We ran r2SCAN meta-GGA on LiAlSiI8 [P213] and found that its total magnetic moment per atom is 0.00 μ_B/atom.
We ran r2SCAN+rVV10 on RbCrI3 [P21/c] and found that its total magnetic moment per atom is 0.00 μ_B/atom.
When K5NaS3 [P3m1] is calculated with HSEsol, the total magnetic moment per atom is 0.00 μ_B/atom.
We ran DFT (PBE) on Ta6InSn [Pm-3] and found that its total magnetic moment per atom is 0.00 μ_B/atom.